Computed values

When the Mn–vacancy complex (Mn$_{\mathrm{Ga}}$–Vac$_{\mathrm{N}}$) in α-GaN (charge +2, spin 3/2, about Cs symmetry, nucleus: Ga with 4 N at 1.93 to 1.99 Å, 3.17 Å from the atom with the most spin, mean of 2 alike) is calculated with DD-PBE0 on HSE06 geometries (remark: may be spin-contaminated), the e²qQ/h for ⁶⁹Ga is 11.7 MHz and the spin density integrated over the atom's Voronoi cell is 0.009 electrons.